Calculated properties

## Au(001) on LaScO3(100) (orthorhombic perovskite type)
r2SCAN+rVV10 with HSE06 band edges results
E_c − E_F at the interface: 2.97 eV

## Y(0001)/1L MoSSe (Se side down)
r2SCAN+rVV10 with HSE06 band edges results
remark: this method failed a lab check: a barrier's change between two contacts, against spectra
E_c − E_F at the interface: 0.655 eV
E_F − E_v at the interface: 1.29 eV

## Ho2O3(110) (Ia-3) covered by LaS(100) (Fm-3m)
r2SCAN+rVV10 with HSE06 band edges results
remark: this method failed a lab check: a barrier's change between two metals on one substrate; 4f levels left out
E_c − E_F at the interface: 0.776 eV
E_F − E_v at the interface: 4.76 eV

## Ru2Si–AlGaAs2(110) interface
r2SCAN with HSE06 band edges results
remark: this method failed a lab check: a barrier's change between two contacts on one III–V crystal; this method failed a lab check: a barrier's change between two nitrides or other such compounds on Si or Ge
E_c − E_F at the interface: 0.590 eV
E_F − E_v at the interface: 1.15 eV

## Ga2AsP(100) (P-4m2) [zincblende (110)] covered by Au(110) (Fm-3m)
r2SCAN+rVV10 with HSE06 band edges results
remark: this method failed a lab check: a barrier's change between two metals on one substrate
E_c − E_F at the interface: 1.07 eV
E_F − E_v at the interface: 0.688 eV

## Rb2Se(111) (Fm-3m) covered by PtSe2(0001) (P-3m1)
r2SCAN+rVV10 with HSE06 band edges results
remark: this method failed a lab check: a barrier's change between two metals on one substrate
E_c − E_F at the interface: 2.29 eV
E_F − E_v at the interface: 0.344 eV

## AlP(110) (F-43m) covered by Pt2Si(101) (I4/mmm)
r2SCAN+rVV10 with HSE06 band edges results
remark: this method failed a lab check: a barrier's change between two metals on one substrate
E_c − E_F at the interface: 0.941 eV
E_F − E_v at the interface: 1.32 eV

## MgAl2O4(100) (Fd-3m) covered by LaH2(110) (Fm-3m), coincidence cell 2
r2SCAN+rVV10 with HSE06 band edges results
remark: this method failed a lab check: a barrier's change between two metals on one substrate
E_c − E_F at the interface: 1.75 eV
E_F − E_v at the interface: 5.52 eV

## Fm-3m Rh(111) on P42/nmc HfO2(101)
r2SCAN+rVV10 with HSE06 band edges results
remark: this method failed a lab check: a barrier's change between two metals on one substrate
E_c − E_F at the interface: 2.96 eV
E_F − E_v at the interface: 3.35 eV

## C2/m NbAs2(10-1) on I4/mcm Ba3TiS5(001)
r2SCAN+rVV10 with HSE06 band edges results
remark: this method failed a lab check: a barrier's change between two metals on one substrate
E_c − E_F at the interface: 0.850 eV
E_F − E_v at the interface: 1.35 eV

## Fm-3m TaN(100) on I41/amd ScVO4(110)
r2SCAN+rVV10 with HSE06 band edges results
remark: this method failed a lab check: a barrier's change between two metals on one substrate
E_c − E_F at the interface: 0.414 eV
E_F − E_v at the interface: 3.73 eV

## Cu2HgSiTe4(001) (I-42m) covered by AuSn(10-11) (P63/mmc)
r2SCAN+rVV10 with HSE06 band edges results
remark: this method failed a lab check: a barrier's change between two metals on one substrate
E_c − E_F at the interface: -0.0133 eV
E_F − E_v at the interface: 0.707 eV

## CaCd2P2(0001) (P-3m1) covered by BaMoO3(111) (Pm-3m)
r2SCAN+rVV10 with HSE06 band edges results
remark: this method failed a lab check: a barrier's change between two metals on one substrate
E_c − E_F at the interface: 0.515 eV
E_F − E_v at the interface: 1.10 eV

## SnO2(100) (P42/mnm) covered by Be(0001) (P63/mmc)
r2SCAN+rVV10 with HSE06 band edges results
remark: this method failed a lab check: a barrier's change between two metals on one substrate
E_c − E_F at the interface: -0.535 eV
E_F − E_v at the interface: 3.39 eV

## ZrSi2–InAs(001) interface
r2SCAN with HSE06 band edges results
remark: this method failed a lab check: a barrier's change between two contacts on one III–V crystal; this method failed a lab check: a barrier's change between two nitrides or other such compounds on Si or Ge
E_c − E_F at the interface: -0.584 eV
E_F − E_v at the interface: 0.833 eV

## TeO3(11-20) (R-3c) covered by Cu3Sn(001) (Pmmn)
r2SCAN+rVV10 with HSE06 band edges results
remark: this method failed a lab check: a barrier's change between two metals on one substrate
E_c − E_F at the interface: -0.194 eV
E_F − E_v at the interface: 3.34 eV